Simulation summary

According to r2SCAN+rVV10, ZrO₂ (polar orthorhombic Pca2₁) doped with Be on 3.12% of the cation sublattice and charge-balanced by vacancies on 1.56% of O sites ((111)-oriented film at +2% epitaxial strain, biaxial, one Zr₃₁BeO₆₃ special quasirandom structure, uniform switching through the Pbcm phase, oxygen ions passing through the cation planes) has a mean anion shift relative to the cation sublattice of 0.825 angstrom and a path-averaged effective charge of an anion of -2.03 e.
According to r2SCAN+rVV10, polar orthorhombic (Pca21) ZrO2 with Ge on 3.12% of the cation sites and Sn on 3.12% of the cation sites (stress-free, one quasi-random Zr30GeSnO64 cell, uniform polarization reversal with oxygen crossing the cation planes, through Pbcm) has a mean anion shift relative to the cation sublattice of 0.755 angstrom and a path-averaged effective charge of an anion of -2.04 e.
According to r2SCAN+rVV10, ZrO₂ (polar orthorhombic Pca2₁) doped with Ga on 6.25% of the cation sublattice and charge-balanced by vacancies on 1.56% of O sites ((001)-oriented film at +2% epitaxial strain, biaxial, one Zr₃₀Ga₂O₆₃ special quasirandom structure, uniform switching through the Pbcm phase, oxygen ions passing through the cation planes) has a mean anion shift relative to the cation sublattice of 0.800 angstrom and a path-averaged effective charge of an anion of -2.06 e.
At the r2SCAN+rVV10 level, ZrO₂ (polar orthorhombic Pca2₁) doped with Mg on 6.25% of the cation sublattice and charge-balanced by vacancies on 3.12% of O sites ((111)-oriented film at 0% epitaxial strain, biaxial, one Zr₃₀Mg₂O₆₂ special quasirandom structure, uniform switching through the Pbcm phase, oxygen ions passing through the cation planes) shows a mean anion shift relative to the cation sublattice of 0.785 angstrom and a path-averaged effective charge of an anion of -2.00 e.